Simulation summary

silyl-transfer reaction Al(CH₃)₃ + SiH₂Cl₂ → Al(SiHCl₂)(CH₃)₂ + CH₄ in the gas phase
functional: transition-state theory with Eckart tunneling on r2SCAN-D4//ωB97X-D3(BJ)
remark: not checked against measurements
log10 of the rate constant in cm³ molecule⁻¹ s⁻¹ (100 °C, high-pressure limit): -27.7
log10 of the rate constant in cm³ molecule⁻¹ s⁻¹ (200 °C, high-pressure limit): -25.0
log10 of the rate constant in cm³ molecule⁻¹ s⁻¹ (300 °C, high-pressure limit): -23.1
log10 of the rate constant in cm³ molecule⁻¹ s⁻¹ (400 °C, high-pressure limit): -21.8

α-quartz silica [P3₂21], oxygen divacancy, charge +1, spin 1/2, about C1 symmetry, nucleus: Si with 4 O at 1.61 to 1.62 Å, 3.07 Å from the atom with the most spin
functional: DD-PBE0 on HSE06 geometries
remark: this charge is never the stable one
net spin on the atom (in its Voronoi cell): 0.006 electrons

Laves phase KBi₂, crystal structure from r2SCAN
functional: r2SCAN + Boltzmann transport with a constant relaxation time
remark: this method missed its lab check on Hall coefficients for a constant mean free path; without dispersion, so weakly bound layers or chains may lie too far apart
ordinary weak-field Hall coefficient at 295 K (negative if electron-like): -0.836 ×10⁻¹⁰ m³/C

Σ9 (111)/(-1-15)[1-10] asymmetric tilt grain boundary in CsCl-type IrAl
functional: PBEsol + Landauer transport
remark: the same calculation in r2SCAN missed its lab check on pure metals' clean boundaries; may not be converged
specific resistance: 12.1 fΩ m²
mean electron reflection probability (incident from the (111) grain): 79.8 %
mean electron reflection probability (incident from the (-1-15) grain): 80.2 %
Landauer conductance per area: 0.06600 ×10¹⁵ S/m²

In-doped layered hexagonal Al₀.₇₅Sc₀.₂₅N (4.17% of cation sites, layers held flat), fully relaxed, single Al₃₄Sc₁₂In₂N₄₈ SQS
functional: HSE06 on r2SCAN+rVV10 geometries
remark: this method missed its lab check
computed band gap (counting any defect levels): 3.1 eV

cubic silicon (Si) [Fd3̄m], under equibiaxial tensile strain in the (110) plane, relaxed along the normal
functional: r²SCAN
volume change (at 12% biaxial strain): 21.7 %
volume change (at 14% biaxial strain): 25.9 %
volume change (at 16% biaxial strain): 30.3 %
volume change (at 18% biaxial strain): 34.5 %
volume change (at 20% biaxial strain): 38.8 %
volume change (at 22% biaxial strain): 43.1 %

a-Si₂N₂O with NH₂, OH and NH surface densities of 1.7, 3.4 and 3.4 nm⁻², reaction O-H* + SnCl4 → O-SnCl3* + HCl, 1.18 nm² surface unit cell
functional: rev-vdW-DF2//r2SCAN+rVV10
remark: not checked against measurements; its edge-sharing tetrahedra may be unusually reactive; one patch of a glass that a learned potential made; the slab has a lower form
reaction energy (from the separated reactants to the adsorbed products): -0.29 eV
reaction energy (from the separated reactants to the separated products): -0.07 eV
desorption energy of the gaseous product: 0.22 eV

amorphous In-Zn-O with In:Zn = 1:3, O atom (bonded to 1 In and 3 Zn; 2.78 Å from the defect) at interstitial H (charge -1; as H on metal; nearest metals Zn at 1.6 Å, Zn at 1.7 Å, In at 2.7 Å, Zn at 2.7 Å and In at 2.8 Å)
functional: HSE06 on r2SCAN geometries
remark: such values missed their lab check; a learned potential made the glass; usually not the lowest form at this charge
quadrupole coupling C_Q of ¹⁷O: -3.48 MHz

the reaction Rh(MeCp)(chd)(g) → Rh(s) + 33/4 C(s) + 15/4 CH4(g), chd: 1,3-cyclohexadiene
functional: optB88-vdW//rev-vdW-DF2
remark: this method missed its lab check, putting depositions too far uphill
electronic reaction energy: -5.15 eV
reaction free energy with each gas at 1 bar (200 °C): -6.90 eV
reaction free energy with each gas at 1 bar (300 °C): -7.22 eV
reaction free energy with each gas at 1 bar (400 °C): -7.53 eV

Ba₃Zr₂O₇ in the Ruddlesden-Popper structure, (001) film at +2% biaxial strain, space group Cmcm, the ideal Ruddlesden-Popper cell's axes a ≤ b, single domain at 0 K and fixed strain
functional: LDA
remark: not checked against measurements; its symmetry isn't settled
permittivity between fields of ±1 MV/cm (normal to the film): 21.4
polarization induced by 1 MV/cm (normal to the film): 1.81 μC/cm²
energy density stored at 1 MV/cm (normal to the film): 0.90 J/cm³

decomposition of surface-bound CH₃C(CH₂)CH₃ to surface-bound CH₃C(CH)CH₃ and hydrogen adatom on Ir(111)
functional: RPBE//rev-vdW-DF2
activation barrier from the adsorbed reactant: 0.34 eV
energy of the transition state relative to the gas-phase reactant: 0.32 eV

polar orthorhombic (space group No. 29) ZrO₂ co-substituted with La (6.25% of cation sites) and Ge (3.12% of cation sites) plus compensating O-site vacancies (1.56% of O sites), zero stress, single Zr₂₉La₂GeO₆₃ SQS, lowest-energy unconstrained switching path found, 32 f.u. reversed
functional: HSE06 on r2SCAN+rVV10 geometries
remark: not checked against measurements; its saddle is one of uniform reversal
switching barrier: 20.6 meV per formula unit

cubic cobalt disilicide (CoSi₂) [Fm3̄m], magnesium substituting for silicon, chemical potentials bounded by the elemental phases or spontaneous vacancy formation, competing compounds not considered
functional: r²SCAN
remark: not checked against measurements
solution energy (Co-rich, Mg from bulk Mg): 0.99 eV
solution energy (Si-rich, Mg from bulk Mg): 1.61 eV

decomposition of surface-bound CH₂CH to surface-bound CH₂C and hydrogen adatom on Rh(111)
functional: r2SCAN+rVV10//rev-vdW-DF2
remark: the same calculation in rev-vdW-DF2 missed its lab check; the slab's lower magnetic state isn't used
activation barrier from the adsorbed reactant: 0.12 eV

otherwise bare Si(001)-2×1 surface with a full top layer of Ge atoms, reaction C (adatom) + Ge (top layer) → C (top layer) + Ge (adatom) (an adatom's exchange into the top layer), surface cell area 2.36 nm²
functional: transition-state theory on HSE06-D3(BJ)//r2SCAN+rVV10
remark: not checked against measurements
log10 of the rate constant of crossing the barrier in s⁻¹ (400 °C): 7.0
log10 of the rate constant of crossing the barrier in s⁻¹ (600 °C): 8.3
log10 of the rate constant of crossing the barrier in s⁻¹ (800 °C): 9.1
log10 of the rate constant of crossing the barrier in s⁻¹ (1000 °C): 9.7

Cl-covered Cu(110) at a coverage of 2.8 Cl atoms/nm², starting from the clean surface, surface unit cell of 0.72 nm²
functional: r2SCAN+rVV10
mean Bader charge (added Cl bonded to 2 Cu): -0.54 e
mean Cl-Cu bond length (added Cl bonded to 2 Cu): 2.228 Å